Ge3Si (space group No. 160) by HISS -> theoretical Eg^dir 1.347 eV
Ba3Sb2O8 (space group No. 166), -1.2% isotropic strain within the (0001) plane by r²SCAN -> theoretical Eg^dir 3.673 eV